DFT results

Ti5Ge3 (P63/mcm, no. 193), substitutional Ta on the Ti site (8-fold site), 1 in 20
functional: PET-OMat-S (machine-learned potential)
substitution energy: 0.50 eV

V3GeN (Cmcm, no. 63), substitutional B on the N site, 1 in 6
functional: r²SCAN
substitution energy: 1.85 eV

Sn3SiGe4 (P-43m, no. 215), substitutional Al on the Sn site, 1 in 12
functional: r²SCAN
substitution energy: -0.02 eV

Ge3C (Cm, no. 8), substitutional In on the Ge site (site 1 of 12), 1 in 36
functional: r²SCAN
substitution energy: -1.07 eV

InAlAs2 (R3m, no. 160), substitutional Ge on the In site, under -1.2% of biaxial strain in the (0001) plane ({111} on the underlying cubic axes), 1 in 7
functional: PBE
substitution energy: 0.93 eV

BaH2 (Pnma), Ca substituting for Ba, 1 in 8
functional: LDA
substitution energy: 0.04 eV

CoAlO3 (R-3), Ga substituting for Al, 1 in 8
functional: PBEsol
substitution energy: 2.95 eV

MgZnGe2O6 (R3, no. 146), substitutional Cd on the Mg site, 1 in 4
functional: SevenNet-l3i5 (machine-learned potential)
substitution energy: 3.90 eV